First-principles data

Calculations on SnPt$_6$Sr$_2$ (C2/m, #12) with SOGGA11 yield a computed electronic band gap of 0.0 eV.
Calculations on CuPtWNb (Pmm2, #25) (at a pressure of 16 GPa) with HSE06 hybrid DFT yield a computed electronic band gap of 0.0 eV.
With HSE06 hybrid DFT, we obtain for InAu$_6$Sr$_2$ (Fm$\bar{3}$m, #225) (at a pressure of 2 GPa) a computed electronic band gap of 0.0 eV.
With DFT (PBEsol), we obtain for Cr$_2$La$_3$N$_6$ (I4/mmm, #139) (FM spin arrangement) a computed electronic band gap of 0.0 eV.
With vdW-DF3-opt1, we obtain for Mo$_2$Ba$_2$NO$_5$ (P4/mmm, #123) a computed electronic band gap of 0.0 eV.
With HSE06 hybrid DFT, we obtain for Cd$_3$Se$_2$Te (P$\bar{3}$m1, #164) a computed electronic band gap of 0.0 eV.
Calculations on C$_{14}$H$_8$Se$_2$ (P2$_1$/c, #14) with evGW@r2SCAN yield a computed electronic band gap of 4.6 eV.
With HSE06+D3, we obtain for C$_4$H$_7$N$_3$Te$_2$ (P2$_1$/c, #14) (remark: doubtful: the cells may differ in a second way, such as a distortion that only some of them made, so their differences needn't come from the stated change) a computed electronic band gap of 1.4 eV.
Calculations on D019 Fe3Ge (P63/mmc) (spins up-up-down-down) with r2SCAN meta-GGA yield a computed electronic band gap of 0.0 eV.
Calculations on SrCu2GeSe4 (I-42m) (on the lattice of SrCu2GeS4) with HSE06 hybrid DFT yield a computed electronic band gap of 1.0 eV.
Calculations on NbRb$_3$CO$_8$ (Cm, #8) with DFT (PBEsol) yield a computed electronic band gap of 3.6 eV.
Calculations on LaPS (Pnma) (-1.5% uniaxial strain along [100]) with r2SCANh yield a computed electronic band gap of 0.9 eV.
Calculations on LiCsTeBr$_4$Cl$_2$ (C2, #5) (at a pressure of 8 GPa) with GW (G₀W₀@r2SCAN) yield a computed electronic band gap of 3.4 eV.
Calculations on C$_5$H$_6$N$_2$O$_5$ (P$\bar{1}$, #2) (at a pressure of 4 GPa) with r2SCAN0 yield a computed electronic band gap of 4.4 eV.
With PBEsol+DMFT, we obtain for AgCo4Ni3 (C2/m) a computed electronic band gap of 0.0 eV.
With WC, we obtain for SnPdSc (P$\bar{6}$2m, #189) (+1% [0001] uniaxial strain) a computed electronic band gap of 0.0 eV.